Simulation summary

We ran r²SCAN on tetragonal Nb$_{5}$Ge$_{3}$ and found that its mean interband ε2 from 800 to 2500 nm is 39. We ran r2SCAN+rVV10 on Sr$_{3}$Sb$_{2}$Te$_{2}$S$_{4}$ (space group R$\bar{3}$m) and found that its electron mass (in the ab plane) is 0.18 m_e and its electron mass (along c) is 4.5 m_e. We ran r²SCAN on protactinium molybdenum oxide (PaMo$_{2}$O$_{8}$) (space group Cm) and found that its nearest neighbours (Mo–O) is 1.70 Å and its nearest neighbours (Pa–O) is 2.05 Å. When lanthanum nickel indium phosphide (La$_{2}$Ni$_{4}$InP$_{3}$) (space group P$\bar{4}$m2) is calculated with r²SCAN, the quadrupole coupling size (In) is 350 MHz and the highest NQR line (In) is 58.3 MHz. We ran r²SCAN on Ca2Pd3Ga9 (space group C2/c) and found that its nearest neighbours (Pd–Ga) is 2.58 Å and its nearest neighbours (Ca–Ga) is 3.02 Å. We ran r²SCAN on lanthanum iridium germanide (LaIr$_{2}$Ge$_{2}$) (space group P4/nmm) and found that its volume is 18.7 Å³ per atom. When Sc$_{2}$Rh$_{5}$B$_{2}$Sb (space group P4/mbm) is calculated with r²SCAN, the interband ε2 (3 eV) is 16 and the interband ε2 (5 eV) is 12. We ran HSE06 on LuOAt (space group P4/nmm) and found that its calculated band gap is 3.36 eV.